nickel tin antimonide (Ni9Sn2Sb) [P4/mmm], point defect Fe_{Ni} (site 4 of 4), 1/36 substitution by r²SCAN+rVV10 (remark: doubtful: it includes the strain energy of another functional's geometry) → substitution energy 0.7 eV
Sc-Nb-Co compound ScNbCo4 [F-43m], point defect Pt_{Co}, 1/16 substitution by r²SCAN → substitution energy -1.0 eV
barium scandium zirconium oxide (Ba2ScZrO6) [Fm-3m], point defect S_{O}, 1/18 substitution by HSE06 (remark: doubtful: it includes the strain energy of another functional's geometry) → substitution energy 2.6 eV
Bi4As2Se3 [P-3m1], point defect Si_{As}, 1/8 substitution by rev-vdW-DF2 (remark: doubtful) → substitution energy 1.3 eV
Mo2GaC MAX phase [P63/mmc], Zn substituting for Ga, 1 in 8 by r²SCAN → substitution energy 0.3 eV
Y-Pd-Al compound YPd5Al [P4/mmm], point defect Ag_{Pd} (12-fold site), 1/20 substitution by MACE-MPA-0 (machine-learned potential) → substitution energy 0.7 eV
Mg2Pb3S3Se2 [C2/m], Br substituting for S (next to 3 Mg and 3 Pb), 1 in 9 by PBEsol → substitution energy 0.5 eV
Ta3Al2C [P4132], Cl substituting for C, 1 in 4 by HSE06 (remark: doubtful: it includes the strain energy of another functional's geometry) → substitution energy 3.4 eV
CaF2-type cobalt disilicide, point defect Ge_{Co}, 1/8 substitution by MACE-MPA-0 (machine-learned potential) → substitution energy 3.6 eV
Ti5Si3 [P63/mcm], Ni substituting for Ti (15-fold site), 1 in 20 by PET-OMat-S (machine-learned potential) → substitution energy 1.2 eV
molybdenum dioxide (MoO2) [R3m], point defect Se_{O} (site 1 of 2), 1/24 substitution by rev-vdW-DF2 → substitution energy 2.7 eV
Hf2Zn [I4/mmm], Zr substituting for Hf, 1 in 18 by r²SCAN → substitution energy 0.0 eV
Y-Ag-Al compound YAg6Al4 [P-6m2], point defect In_{Ag} (11-fold site), 1/18 substitution by HSE06 → substitution energy 0.1 eV
scheelite-type strontium molybdate [I41/a], point defect Ru_{Sr}, 1/4 substitution by r²SCAN → substitution energy 8.7 eV
hafnium zirconium platinum telluride (HfZr2PtTe8) [P3m1], point defect Sb_{Te} (site 3 of 8), 1/32 substitution by HSE06+D3(BJ) → substitution energy 1.4 eV
Hf-Cu-In compound HfCu8In3 [Cm], point defect Zn_{In} (next to 12 Cu, 3 Hf and 1 In), 1/9 substitution by r²SCAN → substitution energy 0.0 eV
zirconium trisulfide (ZrS3) [P21/m], point defect Ni_{Zr}, 1/8 substitution by LDA (remark: doubtful: it includes the strain energy of another functional's geometry) → substitution energy 5.9 eV
La-Pt-Pd-Al compound La2PtPd3Al4 [P-4m2], point defect Si_{Al} (site 2 of 3), 1/16 substitution by r²SCAN → substitution energy -0.1 eV
CsLiHgSe2 [I-4m2], Co substituting for Li, 1 in 5 by r²SCAN+rVV10 (remark: doubtful: the run may have ended in a false, metastable or unconverged electronic or spin state) → substitution energy 3.3 eV
Pd-Au-Ni-Sn compound PdAuNiSn2 [P3m1], point defect Sb_{Sn} (next to 3 Ni and 3 Pd), 1/12 substitution by PBEsol → substitution energy 0.4 eV
AlTa2C MAX phase [P63/mmc], point defect Co_{Ta}, 1/16 substitution by MACE-MPA-0 (machine-learned potential) → substitution energy 1.8 eV
D022 vanadium trialuminide [I4/mmm], point defect Hf_{Al} (site 2 of 2), 1/27 substitution by MS1 (remark: doubtful: it includes the strain energy of another functional's geometry) → substitution energy 1.3 eV
francium cadmium telluride (Fr2CdTe2) [Ibam], point defect In_{Cd}, 1/6 substitution by PBEsol → substitution energy 0.8 eV
calcium gold arsenide (CaAuAs) [P31m], point defect S_{As} (next to 3 Au and 6 Ca), 1/9 substitution by PBEsol → substitution energy -0.4 eV
ZnInAlTe4 [I-4], Pb substituting for In, 1 in 8 by r²SCAN+rVV10 (remark: doubtful: it includes the strain energy of another functional's geometry) → substitution energy 1.2 eV
AlInAsSb [Pm], point defect P_{Sb} (next to 1 Al and 3 In), 1/6 substitution by AM05 (remark: doubtful: it includes the strain energy of another functional's geometry) → substitution energy -0.5 eV
potassium copper niobium selenide (KCu2NbSe4) [Pm], point defect Sb_{Se} (next to 1 Cu and 1 Nb), 1/16 substitution by r²SCAN → substitution energy 2.4 eV
Cr-Pt-Al compound CrPt2Al4 [C2/m], point defect Ge_{Al} (11-fold site), 1/24 substitution by MS-B86bl (remark: doubtful: it includes the strain energy of another functional's geometry) → substitution energy 1.1 eV
Ti-Ni compound Ti3Ni4 [R-3], point defect Be_{Ni} (14-fold site), 1/16 substitution by MS-PBEl → substitution energy 0.4 eV
Pd-Sn-Bi compound Pd9Sn2Bi [P4/mmm], point defect Al_{Sn}, 1/4 substitution by HSE06 → substitution energy -0.6 eV
Sc4SiAsS2 [P2/m], point defect Al_{Si}, 1/4 substitution by HSE06 (remark: doubtful: it includes the strain energy of another functional's geometry) → substitution energy 1.8 eV
Au4In7Bi [P-43m], Zn substituting for In (site 1 of 3), 1 in 14 by PBEsol → substitution energy 0.3 eV